First-principles data

[revTPSS] ZrSiC2 in P3m1: hole effective mass (harmonic mean over directions) = 0.387 m_e
[r²SCAN] ordered AlAs0.75Sb0.25 in Pmm2 (remark: doubtful): hole effective mass (harmonic mean over directions) = 0.361 m_e
[rVV10] manganese platinum oxide (MnPtO4) in P-1: hole effective mass (harmonic mean over directions) = 1.254 m_e, G_Hill = 46.29 GPa, E_Hill = 115.5 GPa, Γ-point frequency of the computational cell's topmost phonon branch = 568.0 cm^-1, largest atomic spin magnetic moment = 2.563 μB, VRH Poisson's ratio = 0.248
[GGA-PBEsol] cesium copper cadmium selenide (CsCuCdSe2) in Cmme: hole effective mass (harmonic mean over directions) = 0.992 m_e, G_Hill = 9.36 GPa, E_Hill = 24.36 GPa, VRH Poisson's ratio = 0.301, longitudinal acoustic velocity (polycrystalline average) = 2.459 km/s